Calculated properties

[r2SCAN+rVV10] clean (100) surface of TiN, bis(ethylcyclopentadienyl)ruthenium adsorbed on a full inhibitor layer of methanesulfonic acid (bound by MeSO3H → CH3SO3* + ½ H2; 5.6 per nm²), less one molecule per cell,, 1.78 nm² surface unit cell (remark: not checked against measurements): molecular adsorption energy, E(surface + molecule) − E(surface) − E(molecule) = -0.88 eV
[optB88-vdW//r2SCAN+rVV10] clean copper (111) surface, bis(cyclopentadienyl)dimethylhafnium adsorbed on a full inhibitor layer of aniline (bound by aniline → C6H6N* + ½ H2; 5.4 per nm²), 1.48 nm² surface unit cell (remark: not checked against measurements): molecular adsorption energy, E(surface + molecule) − E(surface) − E(molecule) = -0.65 eV
[optB88-vdW//r2SCAN+rVV10] HfO2(-111) (monoclinic, hydroxylated, terminal OH 2.3/nm², bridging OH 2.3/nm²), MoO2Cl2 adsorbed on a full inhibitor layer of aniline (bound by aniline + OH* → C6H6N* + H2O; 4.6 per nm²), 1.31 nm² surface unit cell (remark: not checked against measurements): molecular adsorption energy, E(surface + molecule) − E(surface) − E(molecule) = -0.41 eV
[r2SCAN+rVV10] amorphous SiO2 with 4.1 F per nm², tetrakis(ethylmethylamido)hafnium adsorbed, 1.45 nm² cell (remark: not checked against measurements; one patch of a glass that a learned potential made; the slab has a lower form): molecular adsorption energy, E(surface + molecule) − E(surface) − E(molecule) = -1.26 eV
[r2SCAN+rVV10] clean tungsten (110) surface, trichloro(cyclopentadienyl)hafnium adsorbed on a full inhibitor layer of (dimethylamino)trimethylsilane (bound by SiMe3(NMe2) → SiC5H14N* + ½ H2; 2.0 per nm²), 1.48 nm² surface unit cell (remark: not checked against measurements): molecular adsorption energy, E(surface + molecule) − E(surface) − E(molecule) = -0.54 eV
[rev-vdW-DF2//r2SCAN+rVV10] clean ruthenium (0001) surface, triisobutylaluminium adsorbed on a full inhibitor layer of (dimethylamino)trimethylsilane (bound by SiMe3(NMe2) → SiC5H14N* + ½ H2; 1.9 per nm²), less one molecule per cell,, 1.57 nm² surface unit cell (remark: not checked against measurements): molecular adsorption energy, E(surface + molecule) − E(surface) − E(molecule) = -1.87 eV